According to DFT-r2SCAN, In2 Pd1 Sr1 (Cmcm) has a volume per atom of 25 Å³/atom.